First-principles data

## Ba2YF7 [C2/c]
r2SCAN results
mean Bader basin volume V_Bader of Ba: 22.8 Å3
mean Bader basin volume V_Bader of Y: 11.6 Å3
mean Bader basin volume V_Bader of F: 13.4 Å3

## La3Al2Si4 [C2/m]
r2SCAN results
mean Bader basin volume V_Bader of La: 23.1 Å3
mean Bader basin volume V_Bader of Al: 10.9 Å3
mean Bader basin volume V_Bader of Si: 27.4 Å3

## C17H13FN2OS [P-1]
r2SCAN+rVV10 results
mean Bader basin volume V_Bader of C: 10.0 Å3
mean Bader basin volume V_Bader of H: 6.0 Å3
mean Bader basin volume V_Bader of O: 18.6 Å3
mean Bader basin volume V_Bader of N: 12.6 Å3
mean Bader basin volume V_Bader of S: 30.4 Å3
mean Bader basin volume V_Bader of F: 14.6 Å3

## ScNiPt6 [P4/mmm]
r2SCAN results
mean Bader basin volume V_Bader of Sc: 8.9 Å3
mean Bader basin volume V_Bader of Ni: 10.1 Å3
mean Bader basin volume V_Bader of Pt: 16.9 Å3

## Ag4Zn2Al [Cmmm]
r2SCAN results
mean Bader basin volume V_Bader of Ag: 20.1 Å3
mean Bader basin volume V_Bader of Zn: 13.8 Å3
mean Bader basin volume V_Bader of Al: 11.0 Å3

## TaVW2 [Fm-3m]
r2SCAN results
mean Bader basin volume V_Bader of Ta: 14.7 Å3
mean Bader basin volume V_Bader of V: 10.3 Å3
mean Bader basin volume V_Bader of W: 18.8 Å3

## Nb14WGa [P4/mmm]
r2SCAN results
mean Bader basin volume V_Bader of Nb: 17.4 Å3
mean Bader basin volume V_Bader of W: 20.8 Å3
mean Bader basin volume V_Bader of Ga: 18.8 Å3

## Ag2CuMnO4 [P2/m]
r2SCAN+U results
mean Bader basin volume V_Bader of Ag: 17.6 Å3
mean Bader basin volume V_Bader of Cu: 8.6 Å3
mean Bader basin volume V_Bader of Mn: 6.9 Å3
mean Bader basin volume V_Bader of O: 11.0 Å3